When the etch reaction HfF4(s) + 3 HCOOH(g) → HfF(HCOO)3(g) + 3 HF(g) of crystalline HfF4 (C2/c) is calculated with RPBE//r2SCAN+rVV10 (remark: only r2SCAN+rVV10 has a lab check's verdict), the total reaction energy per atom removed is 1.67 eV. We ran ωB97M-V//r2SCAN+rVV10 on the reaction La* + 3 F* + Si(CH3)3(OCH3)(g) → La vacancy + LaF2(OCH3)(g) + SiF(CH3)3(g) at a top La atom (originally bonded to 9 F) on LaF3(0001) (1.33 nm² cell) (remark: r2SCAN+rVV10 missed its lab check on which materials etch) and found that its total reaction energy per atom removed is 6.62 eV. When the reaction Cu* + Hhfac(g) → Cu(hfac)(g) + 0.5 H2(g) at the added Cu atom (originally bonded to 3 Cu) on Cu(111) with an adatom (1.37 nm² cell) is calculated with RPBE//r2SCAN+rVV10 (remark: not checked against measurements), the total reaction energy per atom removed is 1.02 eV. When the reaction Al* + 3 F* + 3 Zn(C2H5)2(g) → Al(C2H5)3(g) + 3 ZnF(C2H5)(g) at the added Al atom (originally bonded to 5 F) on (01-12) face of α-AlF3 after addition of one AlF3 formula unit (simulation cell with a 1.92 nm² cross-section parallel to the surface) is calculated with ωB97M-V//r2SCAN+rVV10 (remark: r2SCAN+rVV10 missed its lab check on which materials etch), the total reaction energy per atom removed is 5.61 eV. When the etch reaction ZrO2(s) + 4 Hhfac(g) → Zr(hfac)4(g) + 2 H2O(g) of crystalline ZrO2 (P21/c) is calculated with rev-vdW-DF2//r2SCAN+rVV10 (remark: only r2SCAN+rVV10 has a lab check's verdict), the total reaction energy per atom removed is -0.59 eV. We ran r2SCAN+rVV10 on the etch reaction SnF4(s) + 4 HCl(g) → SnCl4(g) + 4 HF(g) of crystalline SnF4 (I4/mmm) and found that its total reaction energy per atom removed is 0.67 eV. When the reaction Ga* + 3 F* + 2 HNMe2(g) → Ga vacancy + GaF(NMe2)2(g) + 2 HF(g) at a top Ga atom (originally bonded to 5 F) on GaF3(01-12) at its fivefold site (2.01 nm² cell) is calculated with ωB97M-V//r2SCAN+rVV10 (remark: r2SCAN+rVV10 missed its lab check on which materials etch), the total reaction energy per atom removed is 5.27 eV. We ran rev-vdW-DF2//r2SCAN+rVV10 on the reaction Ga* + 3 F* + 2 CH4(g) → Ga vacancy + GaF(CH3)2(g) + 2 HF(g) at a top Ga atom (originally bonded to 3 F and 2 O) on fluorinated β-Ga2O3(010) with 11.6 F/nm² (simulation cell with a 1.37 nm² cross-section parallel to the surface) (remark: r2SCAN+rVV10 missed its lab check on which materials etch; the surface is metastable, as it has a lower form) and found that its total reaction energy per atom removed is 5.46 eV. When the reaction Hf* + 4 Cl* + 2 PEt3(g) → Hf vacancy + HfCl4(PEt3)2(g) at a top Hf atom (originally bonded to 4 O and 3 Cl) on Cl-covered monoclinic HfO2(-111), 9.2 Cl atoms/nm² (simulation cell with a 1.31 nm² cross-section parallel to the surface) is calculated with RPBE//r2SCAN+rVV10 (remark: not checked against measurements; includes the strain of a crowded layer; may include a rearrangement of the surface), the total reaction energy per atom removed is -2.94 eV. We ran ωB97M-V//r2SCAN+rVV10 on the etch reaction SnO2(s) + 4 Hhfac(g) → Sn(hfac)4(g) + 2 H2O(g) of crystalline SnO2 (P42/mnm) (remark: only r2SCAN+rVV10 has a lab check's verdict) and found that its total reaction energy per atom removed is 0.52 eV. When the reaction Al* + 3 F* + 2 C2H6(g) → Al vacancy + AlF(C2H5)2(g) + 2 HF(g) at a top Al atom (originally bonded to 2 O and 2 F) on a-Al2O3 with an areal fluorine density of 7.2×10¹⁴ cm⁻² (simulation cell with a 1.11 nm² cross-section parallel to the surface) is calculated with ωB97M-V//r2SCAN+rVV10 (remark: r2SCAN+rVV10 missed its lab check on which materials etch; one patch of a glass that a learned potential made; the surface is metastable, as it has a lower form), the total reaction energy per atom removed is 7.04 eV. We ran ωB97M-V//r2SCAN+rVV10 on the reaction In* + 3 HCl(g) + 2 NH3(g) → In vacancy holding 3 H + InCl3(NH3)2(g) at a top In atom (originally bonded to 5 O) on bare bixbyite In2O3(111) surface (simulation cell with a 1.78 nm² cross-section parallel to the surface) (remark: not checked against measurements) and found that its total reaction energy per atom removed is -3.59 eV. When the reaction Zn* + 2 HCl(g) + en(g) → Zn vacancy holding 2 H + ZnCl2(en)(g) (en = ethylenediamine) at a top Zn atom (originally bonded to 3 O) on unmodified (10-10) surface of B4-type (wurtzite) ZnO (simulation cell with a 1.34 nm² cross-section parallel to the surface) is calculated with r2SCAN+rVV10 (remark: not checked against measurements), the total reaction energy per atom removed is -2.92 eV. We ran RPBE//r2SCAN+rVV10 on the etch reaction MgCl2(s) + 2 Hacac(g) → Mg(acac)2(g) + 2 HCl(g) of crystalline MgCl2 (R-3m) (remark: only r2SCAN+rVV10 has a lab check's verdict) and found that its total reaction energy per atom removed is 0.66 eV. We ran ωB97M-V//r2SCAN+rVV10 on the reaction Ni* + 2 Cl* + 2 H(Me2amd)(g) → Ni vacancy + Ni(Me2amd)2(g) + 2 HCl(g) (Me2amd = N,N'-dimethylacetamidinate) at a top Ni atom (originally bonded to 5 Cl) on (10-14) surface of NiCl2 (simulation cell with a 1.44 nm² cross-section parallel to the surface) (remark: r2SCAN+rVV10 missed its lab check on which materials etch) and found that its total reaction energy per atom removed is 3.99 eV. When the reaction Hf* + 4 F* + 4 SiCl4(g) → Hf vacancy + HfCl4(g) + 4 SiFCl3(g) at a top Hf atom (originally bonded to 6 F) on amorphous form of HfOF2 (simulation cell with a 1.39 nm² cross-section parallel to the surface) is calculated with r2SCAN+rVV10 (remark: this method missed its lab check on which materials etch; one site of one small amorphous model), the total reaction energy per atom removed is 1.54 eV. We ran RPBE//r2SCAN+rVV10 on the etch reaction HfF4(s) + C2H6(g) → HfF3(C2H5)(g) + HF(g) of bulk HfF4 (C2/c) (remark: only r2SCAN+rVV10 has a lab check's verdict) and found that its total reaction energy per atom removed is 2.80 eV. We ran r2SCAN+rVV10 on the reaction Mg* + 2 HCOOH(g) → Mg vacancy holding 2 H + Mg(HCOO)2(g) at a top Mg atom (originally bonded to 5 O) on bare MgO(100) (1.41 nm² cell) (remark: this method missed its lab check on which materials etch) and found that its total reaction energy per atom removed is 0.59 eV. We ran rev-vdW-DF2//r2SCAN+rVV10 on the etch reaction YF3(s) + 3 CH3OH(g) → Y(OCH3)3(g) + 3 HF(g) of bulk YF3 (Pnma) (remark: only r2SCAN+rVV10 has a lab check's verdict) and found that its total reaction energy per atom removed is 5.81 eV. We ran ωB97M-V//r2SCAN+rVV10 on the reaction Mg* + 2 F* + 2 SiBr4(g) → Mg vacancy + MgBr2(g) + 2 SiFBr3(g) at a top Mg atom (originally bonded to 5 F) on (110) surface of MgF2 (simulation cell with a 1.58 nm² cross-section parallel to the surface) (remark: r2SCAN+rVV10 missed its lab check on which materials etch) and found that its total reaction energy per atom removed is 4.28 eV. When the reaction Ni* + 2 F* + SiCl4(g) → Ni vacancy + NiFCl(g) + SiFCl3(g) at a top Ni atom (originally bonded to 5 F) on NiF2(110) (1.20 nm² cell) is calculated with rev-vdW-DF2//r2SCAN+rVV10 (remark: r2SCAN+rVV10 missed its lab check on which materials etch; its electronic state is in doubt), the total reaction energy per atom removed is 3.04 eV. We ran r2SCAN+rVV10 on the reaction In* + 3 F* + 2 Ga(NMe2)3(g) → In vacancy + InF(NMe2)2(g) + 2 GaF(NMe2)2(g) at a top In atom (originally bonded to 6 F) on InF3(01-12) (1.17 nm² cell) (remark: this method missed its lab check on which materials etch) and found that its total reaction energy per atom removed is 4.57 eV. When the etch reaction ZnCl2(s) + 2 CH3OH(g) → Zn(OCH3)2(g) + 2 HCl(g) of crystalline ZnCl2 (Pna21) is calculated with rev-vdW-DF2//r2SCAN+rVV10 (remark: only r2SCAN+rVV10 has a lab check's verdict), the total reaction energy per atom removed is 3.23 eV. When the etch reaction ScF3(s) + 3 HBr(g) → ScBr3(g) + 3 HF(g) of crystalline ScF3 (Pm-3m) is calculated with ωB97M-V//r2SCAN+rVV10 (remark: only r2SCAN+rVV10 has a lab check's verdict), the total reaction energy per atom removed is 4.14 eV.